Calculated properties

A Si atom (in H8NSi3; bonded to 3 H and N; Si-N 1.80 Å) of reacted trisilylamine (split into H8NSi3 (on O and Zn) and H (on Ga)) on bare amorphous InGaZnO4 (coverage 0.86 per nm²) was studied in r2SCAN+rVV10 (remark: one small patch, and a learned potential made the glass; other products may be lower), where its bond length Si-H equals 1.48 Å and its height above the adsorbate-free surface's top heavy atom equals 1.1 Å.